| compound | system | theory | remark | Bader atomic charge q(Co) in the electronic ground state [e] | q_Bader(Co) with the core hole (hole charge included) [e] | site-resolved Co spin moment in the electronic ground state [Bohr magnetons] | local spin magnetic moment on Co in the core-hole state [Bohr magnetons] |
|---|---|---|---|---|---|---|---|
| bare Co(0001) | surface Co atom (bonded to H and 9 Co, and to Si of the adsorbate; 0.1 Å above the adsorbate-free surface's top heavy atom; one of 2 alike) beside the adsorbed product of the step SiH3(NiPr2) → SiH3* + NiPr2*, coverage 1.19 per nm² | r²SCAN on r²SCAN+rVV10 geometries | the product may have lower forms | -0.04 | -0.11 | 1.53 | 0.37 |